First-principles data

1. P on an Al site at the Σ3 (112)[11̄0] symmetric tilt grain boundary of L1_2-ordered Al₃Sc, area per solute atom of 1.64 nm²: RPBE (remark: not checked against measurements) min E_seg vs. substitutional solute in bulk Al₃Sc (E_seg < 0: segregation favored) -1.04 eV